Calculated properties

We ran time-dependent LDA on Ba3Al4Si in P63mc and found that its main EELS peak energy (TDDFT) is 11.3 eV.

When double perovskite Cs₂I₆NaY is calculated with time-dependent LDA, the main EELS peak energy (TDDFT) is 17.4 eV.

We ran time-dependent LDA on β-thorium(IV) chloride and found that its main EELS peak energy (TDDFT) is 25.3 eV.

When BaCl₃Li in Pm-3m is calculated with time-dependent r2SCAN, the main EELS peak energy (TDDFT) is 24.5 eV.

When Br₆Li₂Th in P-31m is calculated with time-dependent LDA, the main EELS peak energy (TDDFT) is 18.5 eV.

When hexagonal rhodium monoboride is calculated with time-dependent LDA, the main EELS peak energy (TDDFT) is 28.8 eV.

We ran time-dependent LDA on KO₆SrTa₂ in P4/mmm and found that its main EELS peak energy (TDDFT) is 29.3 eV.

When Cl₂CsLi in P4/nmm is calculated with time-dependent LDA, the main EELS peak energy (TDDFT) is 21.3 eV.